DFT results

| compound | symmetry | system | theory | remark | result |
|---|---|---|---|---|---|
| Ga2NAs | P3m1, trigonal | neutral vacancy on the N sublattice (site 2 of 2), periodic cell with 32 atoms | GGA-PBE | doubtful: the moment doesn't fit the electron count, so bands are partly filled on this k-mesh | cell spin magnetic moment 0.629 μ_B; largest local spin magnetic moment μ_spin 0.043 μ_B |
| SnSiO4 | P21 | - | GGA-PBE | - | V/N 17 Å³ per atom |
| MoAlB MAB phase (001) | - | thickness t = 6.2 Å | DFT-LDA | - | work function 4.7 eV |
| GaAl2PAs2 | Cm, monoclinic | Se on the P site, 1 in every 6 substituted | r2SCAN meta-GGA | - | theoretical largest energy gap near the Fermi level 1.753 eV; theoretical E_gap (HOMO-LUMO) 0.000 eV |
| CdI2-type hafnium disulfide | - | 2D form, 3L | GLLB-SC | doubtful: the result may have an error that comes from the set-up or the analysis | electron effective mass 0.44 m_0 |
| Sr2PdO3 | Immm, orthorhombic | F on the O site (next to 1 Pd), 1 in every 15 substituted | SevenNet-l3i5 (machine-learned potential) | - | substitution energy E_sub -1.5 eV |
| InMnPCl | R3m, rhombohedral | 2D form, 2L | rev-vdW-DF2 | - | cleaving energy 0.4 J/m^2 |
| HfZrGeSi3 | C2, monoclinic | - | GGA-PBEsol | - | average DOS within approximately ±0.4 eV of the Fermi level 0.321 states/eV per atom; E_mix (ref. Hf2GeSi3 and Zr2GeSi3, both C2) -0.393 meV/atom |